RPBE on rescaled r2SCAN geometries gives the pair of off-center substitutional F atoms on Mo sites in Mo (molybdenum) (No. 229) (periodic simulation cell of 108 sites) (remark: the same calculation in r2SCAN missed its lab check on indium's pairs in Cu and Ag; may include binding to the vacancy beside F; the two sharing one site, which wasn't tried, may be lower; the interaction reaches far, so further shells and periodic images may matter) a binding energy of the lowest-energy configuration found (positive = attractive) of 1.967 eV.